[ωB97X-D3(BJ)] gaseous InMe3(PH3)⁺, doublet, cation of: trimethyl(phosphine)indium: largest C-In-P angle = 102 degrees